- bare, unpassivated amorphous InGaZnO4, Si atom (bonded to 3 H and N; Si-N 1.74 Å) of intact adsorbed trisilylamine, adsorbed at a surface density of 0.86 × 10¹⁴ per cm²: HSE06 ΔSCF on r2SCAN+rVV10 geometries (remark: not checked against measurements; one small patch, and a learned potential made the glass; at best metastable, as a reacted form is lower) core-level Si 2p3/2 binding-energy shift (relative to Si bonded to 3 H and N in gaseous SiH3(NSi2H6)) -0.07 eV